Computed values

Calculations on a substitutional Hg impurity at the Zn site (Hg$_{Zn}$) in ZnBi$_2$MnO$_6$ (R3, No. 146) (1 in 4) with DFT-r2SCAN yield a calculated largest E$_g$ near the Fermi energy of 1.187 eV and a calculated energy gap between occupied and unoccupied states of 1.187 eV.

With HISS, we obtain for the (11$\bar{2}$0) facet of Al$_4$NP$_3$ (R3m, No. 160) (7.4 Å film) a calculated electronic band gap of 2.65 eV.

With DFT-r2SCAN, we obtain for the neutral O vacancy (V$_{O}$) (site 2 of 8) in HfTiSi$_2$O$_8$ (Cm, No. 8) (36-atom cell) a total spin magnetic moment of the cell of 0.000 μB.

Calculations on the (10$\bar{1}$0) facet of PdNiSn$_2$ (P$\bar{3}$m1, No. 164) (3.5 Å film) with DFT-PBEsol yield a surface energy per unit area of 1.16 J/m2.

With PET-OMAD-S (machine-learned potential), we obtain for the neutral As vacancy (V$_{As}$) (next to 3 Ga and 1 In) in InGa$_3$As$_3$Sb (Pm, No. 6) (32-atom cell, from the pure elements) an E$_f$ of 2.55 eV.

With DFT-PBEsol, we obtain for the (100) facet of Cu$_5$Ge (C2/m, No. 12) (11.4 Å film) a work function φ of 4.35 eV.

Calculations on WN (Pm-3m) with DFT-r2SCAN yield a near-Fermi-level density of states (DOS, window half-width ≈ 0.4 eV) of 0.254 states/eV per atom.

Calculations on Bi$_3$Se$_3$O (P6$_3$/m, No. 176) with DFT-HSE06 yield a calculated electronic band gap of 0.00 eV.

With DFT-PBEsol, we obtain for the (100) facet of Ca$_3$Ag$_2$F$_8$ (P2/m, No. 10) (13.3 Å film) a calculated E$_g$ (direct) of 2.038 eV.

With DFT-PBEsol, we obtain for the neutral Ba vacancy (V$_{Ba}$) (4-fold site) in Ba$_5$BiAs$_2$ (I4/mcm, No. 140) (32-atom cell) (remark: doubtful: it relaxed to a cell whose proportions differ from the given one's by over 8%) a near-Fermi-level density of states (DOS, window half-width ≈ 0.4 eV) of 0.427 states/eV per atom.

With DFT (LDA), we obtain for CsLiSeO$_4$ (F$\bar{4}$3m, No. 216) (remark: doubtful: it includes the strain energy of another functional's geometry) an E$_{form}$ of -1.69 eV/atom.

Calculations on the (110) surface of CrIrAl2 (Fm-3m) (6.4 Å film) with DFT (LDA) (remark: doubtful: it includes the strain energy of another functional's geometry) yield a surface energy per unit area of 2.30 J/m2.